HISS run on Hf on In's site near the interface of amorphous HfO2 on amorphous In2O3, 3.0 Å into the amorphous In2O3 from interface 1, at a site bonded to 6 O (remark: one site in one model; a metastable level in HSE06; the glass itself may hold the carrier; includes a wider rearrangement of the stack; involves a charge at which the stack's own anions bond to each other; not converged with the cell's size) finished: thermodynamic transition level ε(+3/+2) relative to the valence band maximum of amorphous In2O3 = 1.99 eV